Within PBEsol on r²SCAN+rVV10 geometries, a free-standing (111) film of 5 cation layers cut from monoclinic (P21/c) HfO2 (at -1.5% biaxial strain, bare) (remark: not checked against measurements) is found to have a surface energy per unit area (mean of both faces, relative to the equally strained crystal) of 1.34 J/m², a total energy referenced to the zero-strain bulk monoclinic phase (space group P21/c) of 414.5 meV per cation, a bulk energy change from the unstrained monoclinic (P21/c) phase to the parent crystal at the slab's strain of 19.8 meV per cation and an absolute vacuum-level difference between the two surfaces of 0.00 eV. a vacuum-separated ZrO2 (110) slab containing 2 cation planes and constructed from the tetragonal structure (space group P42/nmc) (indexed with a = 3.6 Å, b = 3.6 Å, c = 5.2 Å, coverage of 2 H2O per 26 Å² on each surface) was studied in r²SCAN+rVV10 (remark: this method missed its lab check), where its surface energy per unit area (mean of both faces, relative to the crystal and free H2O at 0 K) equals -0.22 J/m². a free-standing (-111) film of 5 cation layers cut from monoclinic (P21/c) Hf0.5Zr0.5O2 (Hf and Zr in alternate planes, with 2 × (O replaced by NH) on each face per 44 Å² cell) was studied in LDA on r²SCAN+rVV10 geometries (remark: not checked against measurements), where its surface energy per unit area (mean of both faces, relative to the crystal and free NH3 and H2O at 0 K) equals 1.99 J/m², its ΔE vs. bulk m-phase (P21/c) and free NH3 and H2O at 0 K equals 546.4 meV per cation and its reaction energy ΔE per replacement of O with NH on the pristine film, consuming NH3 and releasing H2O (negative if favourable) equals 0.891 eV.